Task: estimate the RPBE + transition-state theory with r2SCAN vibrations result for yttrium monosilicide in Cmcm (0.2 at.% excess Si) (remark: the same calculation in r2SCAN missed its lab check on diffusion in compounds; a lower path may exist).
Answer: Arrhenius activation energy at 300 °C of the net-transport (not tracer) diffusivity of Y (along a) 1.90 eV, log10 of the net-transport (not tracer) diffusivity of Y in cm²/s at 100 °C (along a) -31.3, log10 of the net-transport (not tracer) diffusivity of Y in cm²/s at 300 °C (along a) -22.3 and log10 of the net-transport (not tracer) diffusivity of Y in cm²/s at 400 °C (along a) -19.8